First-principles data

Within HSE06 (partly with r2SCAN force constants) + T-matrix and Boltzmann transport, N on C's site in 3C-SiC in F-43m (charge +1, no free-carrier scattering, 1e20 defects/cm³) (remark: the same calculation in r2SCAN missed its lab check on dopants that give free carriers; the defect's scattering is probably a little low; the change in the bonds probably reaches beyond the atoms calculated) is found to have a reduction of the lattice thermal conductivity at 300 K of 4.0 % and an added thermal resistivity at 300 K of 0.078 m K/kW.